AuCu9Ga2 (P3m1)
functional: AM05
DOS near E_F (about ±0.4 eV): 0.296 states/eV per atom